Formula & Space group & Case & Theory & Heat of formation [eV atom⁻¹] & experiment \\
\hline
TiScC$_{2}$ & P6$_{3}$/mmc & NM calculation & r2SCAN & -0.7 & - \\
WC & P63/mmc & - & r2SCAN & 0.1 & WC (hexagonal, P-6m2): formation enthalpy -38.1 kJ/mol, or -0.197 eV/atom (298 K, error above 10%) \\
Rb2CuP3S9 & Cc & - & r2SCAN & -0.7 & - \\
AgCsTe & Pnma & - & r2SCAN & -0.7 & - \\
inverse perovskite InDy₃N & - & - & r2SCAN & -1.2 & - \\
HfCu$_{2}$Br$_{6}$ & R$\bar{3}$ & - & r2SCAN+rVV10 & -1.0 & - \\
NaMoO2 & C2/m & - & r2SCAN & -1.8 & - \\
BiMn$_{3}$Na$_{3}$P$_{2}$ & Pmmn & - & r2SCAN+rVV10 & -0.5 & - \\
K$_{2}$CsAs$_{7}$ & P$\bar{1}$ & - & r2SCAN & -0.5 & - \\
Pd$_{2}$KO$_{3}$ & R$\bar{3}$m & - & PBE & -0.8 & - \\
CuY$_{2}$LiSe$_{4}$ & R$\bar{3}$m & - & r2SCAN & -1.7 & - \\
NaNiTiO4 & P21/m & - & r2SCAN & -2.2 & - \\